{"formula": "BaBiO3 (barium bismuthate)", "sg": "R3", "case": "neutral vacant O site (site 2 of 2), 30-atom cell", "xc": "GGA-PBEsol", "calculated widest gap near the Fermi level [eV]": 1.491, "calculated gap between filled and empty levels [eV]": 1.491}
{"formula": "Mg3Ir2PdIn3", "sg": "P-62m", "xc": "r²SCAN", "lattice constant a [Å]": 7.687, "lattice constant c [Å]": 3.158, "density [g/cm³]": 9.331, "mean distance to the nearest neighbour [Å]": 2.780, "shortest distance between two atoms [Å]": 2.739}
{"formula": "Cs2NbCl4I2", "sg": "I4/mmm", "case": "(100) surface plane, 15.4 Å film", "xc": "HSE", "density of states within about 0.2 eV of the Fermi level [states/eV per atom]": 0.565}
{"formula": "Sc6InN7", "sg": "R-3", "case": "neutral vacant N site (next to 1 In and 5 Sc), 28-atom cell", "xc": "BLYP", "calculated widest gap near the Fermi level [eV]": 0.414, "calculated gap between filled and empty levels [eV]": 0.000}
{"formula": "Ca2PdH4", "sg": "I4/mmm", "case": "neutral vacant Ca site, 35-atom cell, from the pure elements", "xc": "HSE", "remark": "doubtful: it includes the strain energy of another functional's geometry", "defect formation energy [eV]": 6.07}
{"formula": "TaMn2Si", "sg": "Fm-3m", "xc": "GGA-PBEsol", "bulk modulus [GPa]": 260}
{"formula": "K2SrNiN6O12", "sg": "Fm-3", "case": "neutral Sr-on-K antisite defect, 44-atom cell", "xc": "r²SCAN", "remark": "doubtful", "net spin moment of the cell [μB]": 5}
{"formula": "La2NiPtO6", "sg": "C2/m", "case": "Al-on-Ni substitution, 1 in 4", "xc": "PBEsol+DMFT", "remark": "not the ground state", "largest lasting moment of a d shell in the paramagnet [μB]": 1.796, "largest instantaneous moment of a d shell [μB]": 1.865}